{"formula": "ScAgC2", "sg": "P4/nmm", "xc": "PBE", "lattice constant a [Å]": 3.620, "lattice constant c [Å]": 7.936, "density [g/cm³]": 5.649, "mean distance to the nearest neighbour [Å]": 1.809}